First-principles data

Ac4N2TeSeI2 (space group No. 8) was studied in DFT-r2SCAN, where its calculated density equals 6.890 g cm⁻³, its mean distance to the closest neighbouring atom equals 2.835 Å, its lattice constant a equals 17.11 Å, its lattice constant b equals 4.336 Å, its unit cell dimension c equals 10.05 Å and its interaxial angle β in the conventional cell equals 115.5 degrees.
ZrHfBr$_8$ (space group P2, #3) was studied in HSE06+D3, where its calculated density equals 4.354 g cm⁻³, its mean distance to the closest neighbouring atom equals 2.533 Å, its lattice constant a equals 6.595 Å, its lattice constant b equals 8.046 Å, its unit cell dimension c equals 6.865 Å and its interaxial angle β in the conventional cell equals 107.9 degrees.